Computed values

HSe (P41212); LDA; stiffness matrix element C13: 15.38 GPa; stiffness matrix element C33: 30.34 GPa; stiffness matrix element C44: 22.22 GPa; ν_H: 0.249
Zr2CB (P4/mmm), on the lattice of Zr2CN; GGA-PBEsol; stiffness matrix element C13: 123.4 GPa; stiffness matrix element C33: 601.3 GPa; stiffness matrix element C44: 114.7 GPa; ν_H: 0.270; polycrystalline longitudinal elastic wave velocity v_l: 8.380 km s⁻¹; polycrystalline transverse sound velocity: 4.704 km s⁻¹
MoSeTe (P63mc); PBE+D3(BJ); stiffness matrix element C13: 15.62 GPa; stiffness matrix element C33: 72.11 GPa; stiffness matrix element C44: 26.99 GPa; ν_H: 0.192
HfTaC2 (P4/mmm); GGA-PBEsol; stiffness matrix element C13: 118.6 GPa; stiffness matrix element C33: 670.1 GPa; stiffness matrix element C44: 189.1 GPa; ν_H: 0.209; polycrystalline longitudinal elastic wave velocity v_l: 6.534 km s⁻¹; polycrystalline transverse sound velocity: 3.965 km s⁻¹
HgCaOS (P63mc); LDA; stiffness matrix element C13: 55.68 GPa; stiffness matrix element C33: 111.7 GPa; stiffness matrix element C44: 12.52 GPa; ν_H: 0.382; polycrystalline longitudinal elastic wave velocity v_l: 4.000 km s⁻¹; polycrystalline transverse sound velocity: 1.746 km s⁻¹
Al2LuScO6 (P-3m1); GGA-PBE; stiffness matrix element C13: 143.3 GPa; stiffness matrix element C33: 288.7 GPa; stiffness matrix element C44: 132.2 GPa; ν_H: 0.281; polycrystalline longitudinal elastic wave velocity v_l: 7.556 km s⁻¹; polycrystalline transverse sound velocity: 4.167 km s⁻¹
Na3Cl2I (P-3m1); LDA; stiffness matrix element C13: 19.98 GPa; stiffness matrix element C33: 39.60 GPa; stiffness matrix element C44: 18.95 GPa
Zn6SSe5 (R3); r²SCAN; stiffness matrix element C13: 37.80 GPa; stiffness matrix element C33: 130.6 GPa; stiffness matrix element C44: 25.41 GPa; ν_H: 0.303; polycrystalline longitudinal elastic wave velocity v_l: 4.584 km s⁻¹; polycrystalline transverse sound velocity: 2.437 km s⁻¹
Al3PAs2 (P3m1); LDA; stiffness matrix element C13: 42.86 GPa; stiffness matrix element C33: 155.6 GPa; stiffness matrix element C44: 37.94 GPa; ν_H: 0.273; empirically predicted hardness H_V: 6.514 GPa; polycrystalline longitudinal elastic wave velocity v_l: 6.412 km s⁻¹
InAl2Y3N6 (P31m); GGA-PBEsol; stiffness matrix element C13: 109.3 GPa; stiffness matrix element C33: 166.2 GPa; stiffness matrix element C44: 44.28 GPa; ν_H: 0.352; polycrystalline longitudinal elastic wave velocity v_l: 6.280 km s⁻¹; polycrystalline transverse sound velocity: 3.003 km s⁻¹
ordered AlP0.25As0.75 (R3m); GGA-PBEsol; stiffness matrix element C13: 40.09 GPa; stiffness matrix element C33: 146.9 GPa; stiffness matrix element C44: 36.01 GPa; ν_H: 0.271; empirically predicted hardness H_V: 6.181 GPa; polycrystalline longitudinal elastic wave velocity v_l: 6.201 km s⁻¹
SnSiO4 (I41md); GGA-PBEsol; stiffness matrix element C13: 156.7 GPa; stiffness matrix element C33: 572.2 GPa; stiffness matrix element C44: 72.92 GPa; ν_H: 0.321; polycrystalline longitudinal elastic wave velocity v_l: 7.545 km s⁻¹; polycrystalline transverse sound velocity: 3.872 km s⁻¹
Na2HCl (R-3m); GGA-PBEsol; stiffness matrix element C13: 13.19 GPa; stiffness matrix element C33: 44.26 GPa; stiffness matrix element C44: 16.03 GPa; ν_H: 0.251; polycrystalline longitudinal elastic wave velocity v_l: 4.744 km s⁻¹; polycrystalline transverse sound velocity: 2.735 km s⁻¹
WHfB (P3m1), fixed HfWC cell; r²SCAN; stiffness matrix element C13: 151.0 GPa; stiffness matrix element C33: 451.0 GPa; stiffness matrix element C44: 37.66 GPa; ν_H: 0.378; polycrystalline longitudinal elastic wave velocity v_l: 4.714 km s⁻¹; polycrystalline transverse sound velocity: 2.085 km s⁻¹
ordered AlP0.5As0.5 (R3m); PBE+D4; stiffness matrix element C13: 40.73 GPa; stiffness matrix element C33: 159.2 GPa; stiffness matrix element C44: 39.52 GPa
Al3P2As (P3m1); PBE+D3(BJ); stiffness matrix element C13: 43.96 GPa; stiffness matrix element C33: 161.4 GPa; stiffness matrix element C44: 39.19 GPa; ν_H: 0.272; empirically predicted hardness H_V: 6.745 GPa; polycrystalline longitudinal elastic wave velocity v_l: 7.070 km s⁻¹